r²SCAN predicts that YSiBO5 (P31, #144) (remark: signs depend on the cell's orientation) has a Pockels tensor component r22 (electronic part) of 0.16 pm/V, a Pockels tensor component r11 (electronic part) of -0.32 pm/V, a Pockels tensor component r51 (electronic part) of 0.15 pm/V, a Pockels tensor component r41 (electronic part) of 0.00 pm/V, a Pockels tensor component r33 (electronic part) of -0.31 pm/V and a Pockels tensor component r13 (electronic part) of 0.16 pm/V.